Q: What does transition-state theory on ωB97M-V//r2SCAN+rVV10 give for the reaction [CH3O3S]* + Ru(tmm)(CO)3 → [CH3O3S]Ru(tmm)(CO)2* + CO (Ru(tmm)(CO)3 = tricarbonyl(trimethylenemethane)ruthenium) at a full inhibitor layer of methanesulfonic acid (bound by MeSO3H + NH2* → CH3SO3* + NH3; 3.4 per nm²), less one molecule per cell, on amorphous Si3N4, surface groups: 4.3 NH2/nm² + 4.3 NH/nm² (1.16 nm² cell, gas at 10 Pa) (remark: not checked against measurements; an unconfirmed saddle; its edge-sharing tetrahedra may be unusually reactive; one patch of a glass that a learned potential made; the slab has a lower form; with estimated vibrations)?
A: The Arrhenius activation energy of the reaction from the adsorbed state (250 °C) is 1.77 eV, the log10 of the rate constant of the reaction from the adsorbed state in s⁻¹ (250 °C) is -3.6, the log10 of the reverse rate constant in s⁻¹ (250 °C) is 6.6 and the log10 of the reaction probability per collision (250 °C) is -15.4.

Q: What does transition-state theory on r2SCAN+rVV10 give for the reaction SiHCl3 → SiCl3* + H* on dried amorphous SiO2, with strained, exposed Si and 1.4 free OH per nm² (1.45 nm² cell, gas at 10 Pa) (remark: this method missed its lab check on sticking probabilities; one patch of a glass that a learned potential made; the slab has a lower form)?
A: The Arrhenius activation energy of the reaction from the adsorbed state (250 °C) is 0.66 eV, the log10 of the prefactor of the reaction from the adsorbed state in s⁻¹ (250 °C) is 11.6, the log10 of the rate constant of the reaction from the adsorbed state in s⁻¹ (250 °C) is 5.3, the log10 of the reverse rate constant in s⁻¹ (250 °C) is -3.6 and the log10 of the forward rate per site in s⁻¹, ignoring the reverse reaction (250 °C) is -2.0.

Q: What does transition-state theory on optB88-vdW//r2SCAN+rVV10 give for the reaction HfCp(NMe2)3 → C11H22HfN3* + H* (by C-H scission; HfCp(NMe2)3 = (cyclopentadienyl)tris(dimethylamido)hafnium) at a full inhibitor layer of bis(dimethylamino)dimethylsilane (bound by SiMe2(NMe2)2 → SiC6H17N2* + ½ H2; 1.9 per nm²) on bare ruthenium(0001) (1.57 nm² cell, gas at 10 Pa) (remark: not checked against measurements; an unconfirmed saddle; the inhibitors move aside, over an unknown barrier; with estimated vibrations)?
A: The Arrhenius activation energy of the reaction from the adsorbed state (250 °C) is 1.03 eV, the log10 of the rate constant of the reaction from the adsorbed state in s⁻¹ (250 °C) is -1.5, the log10 of the reverse rate constant in s⁻¹ (250 °C) is 7.6 and the log10 of the reaction probability per collision (250 °C) is -12.5.

Q: What does transition-state theory on r2SCAN+rVV10 give for the reaction H2 → H* + H* on bare WC(0001), ending in W (0.88 nm² cell, gas at 10 Pa) (remark: this method missed its lab check on barriers)?
A: The Arrhenius activation energy of the reaction from the adsorbed state (250 °C) is 0.11 eV, the log10 of the prefactor of the reaction from the adsorbed state in s⁻¹ (250 °C) is 12.6, the log10 of the rate constant of the reaction from the adsorbed state in s⁻¹ (250 °C) is 11.6, the log10 of the reverse rate constant in s⁻¹ (250 °C) is -4.1 and the log10 of the reaction probability per collision (250 °C) is 0.0.

Task: estimate the transition-state theory on r2SCAN+rVV10 result for the reaction Ru(EtCp)2 → C14H17Ru* + H* (by C-H scission; Ru(EtCp)2 = bis(ethylcyclopentadienyl)ruthenium) at a full inhibitor layer of methanesulfonic acid (bound by MeSO3H → CH3SO3* + ½ H2; 5.4 per nm²), less one molecule per cell, on bare copper(111) (1.48 nm² cell, gas at 10 Pa) (remark: not checked against measurements; the inhibitors move aside, over an unknown barrier; the reference layer relaxed to a lower form; with estimated vibrations).
Answer: Arrhenius activation energy of the reaction from the adsorbed state (250 °C) 1.57 eV, log10 of the prefactor of the reaction from the adsorbed state in s⁻¹ (250 °C) 13.9, log10 of the rate constant of the reaction from the adsorbed state in s⁻¹ (250 °C) -1.2, log10 of the reverse rate constant in s⁻¹ (250 °C) 6.9 and log10 of the reaction probability per collision (250 °C) -12.5

Q: What does transition-state theory on rev-vdW-DF2//r2SCAN+rVV10 give for the reaction O-H* + SiMe3(OMe) → O-SiMe3* + MeOH (SiMe3(OMe) = methoxytrimethylsilane) on non-crystalline HfO2 with 6.7 surface OH groups per square nanometer (1.19 nm² cell, gas at 10 Pa) (remark: this method missed its lab check on sticking probabilities; one patch of a glass that a learned potential made)?
A: The Arrhenius activation energy of the reaction from the adsorbed state (250 °C) is 1.04 eV, the log10 of the rate constant of the reaction from the adsorbed state in s⁻¹ (250 °C) is 1.7, the log10 of the reverse rate constant in s⁻¹ (250 °C) is 3.9 and the log10 of the reaction probability per collision (250 °C) is -8.1.

Task: estimate the transition-state theory on r2SCAN+rVV10 result for the reaction benzotriazole → C6H4N3* + H* (by C-H scission) on bare molybdenum(110) (1.12 nm² cell, gas at 10 Pa) (remark: this method missed its lab check on sticking probabilities; with estimated vibrations).
Answer: Arrhenius activation energy of the reaction from the adsorbed state (250 °C) 0.68 eV, log10 of the prefactor of the reaction from the adsorbed state in s⁻¹ (250 °C) 13.3, log10 of the rate constant of the reaction from the adsorbed state in s⁻¹ (250 °C) 6.8, log10 of the reverse rate constant in s⁻¹ (250 °C) 3.6 and log10 of the reaction probability per collision (250 °C) 0.0

Task: estimate the transition-state theory on optB88-vdW//r2SCAN+rVV10 result for the reaction MoO2Cl2 → MoO2Cl2* (between the inhibitors) at a full inhibitor layer of acetylacetone (enol) (bound by Hacac → C5H7O2* + ½ H2; 3.4 per nm²), less one molecule per cell, on pristine TiN(100) (1.78 nm² cell, gas at 10 Pa) (remark: not checked against measurements; from a constrained structure, not a true saddle; the adsorbed precursor is ionized, so this holds only at about one per cell; the top may be a constrained point on the way into the layer; with estimated vibrations).
Answer: Arrhenius activation energy of the reaction from the adsorbed state (400 °C) 0.22 eV and log10 of the rate constant of the reaction from the adsorbed state in s⁻¹ (400 °C) 10.5

Task: estimate the transition-state theory on r2SCAN+rVV10 result for the reaction HfCpCl3 → Hf(C5H5)Cl2* + Cl* (HfCpCl3 = trichloro(cyclopentadienyl)hafnium) at a full inhibitor layer of butanethiol (bound by BuSH → C4H9* + S* + ½ H2; 2.7 per nm²), less one molecule per cell, on bare tungsten(110) (1.48 nm² cell, gas at 10 Pa) (remark: not checked against measurements; with estimated vibrations).
Answer: Arrhenius activation energy of the reaction from the adsorbed state (250 °C) 0.41 eV, log10 of the prefactor of the reaction from the adsorbed state in s⁻¹ (250 °C) 13.1, log10 of the rate constant of the reaction from the adsorbed state in s⁻¹ (250 °C) 9.2, log10 of the reverse rate constant in s⁻¹ (250 °C) 8.6 and log10 of the forward rate per site in s⁻¹, ignoring the reverse reaction (250 °C) 4.1

Q: What does transition-state theory on HSE06-D3(BJ)//r2SCAN+rVV10 give for the reaction W(CO)6 → W(CO)5* + CO at a full inhibitor layer of (dimethylamino)trimethylsilane (bound by SiMe3(NMe2) + H* → SiC3H9* + C2H7N; 2.7 per nm²), less one molecule per cell, on non-crystalline Al2O3 with 7.2 surface OH groups per square nanometer (1.11 nm² cell, gas at 10 Pa) (remark: not checked against measurements; one patch of a glass that a learned potential made; the slab has a lower form; with estimated vibrations)?
A: The Arrhenius activation energy of the reaction from the adsorbed state (250 °C) is 1.53 eV, the log10 of the rate constant of the reaction from the adsorbed state in s⁻¹ (250 °C) is -3.5, the log10 of the reverse rate constant in s⁻¹ (250 °C) is 1.9, the log10 of the rate constant of desorption of the gaseous product in s⁻¹ (250 °C) is 12.9 and the log10 of the reaction probability per collision (250 °C) is -13.7.

Task: estimate the transition-state theory on rev-vdW-DF2//r2SCAN+rVV10 result for the reaction O-[C3H9Si]* + MoO2Cl2 → O-MoOCl2(O[C3H9Si])* at a full inhibitor layer of (dimethylamino)trimethylsilane (bound by SiMe3(NMe2) + H* → SiC3H9* + C2H7N; 3.4 per nm²) on Si(100)-2×1 fully covered by H–Si–Si–OH dimers with the same orientation along the row (1.18 nm² cell, gas at 10 Pa) (remark: not checked against measurements; with estimated vibrations).
Answer: Arrhenius activation energy of the reaction from the adsorbed state (400 °C) 2.35 eV, log10 of the rate constant of the reaction from the adsorbed state in s⁻¹ (400 °C) -5.8, log10 of the reverse rate constant in s⁻¹ (400 °C) 1.5 and log10 of the forward rate per site in s⁻¹, ignoring the reverse reaction (400 °C) -17.0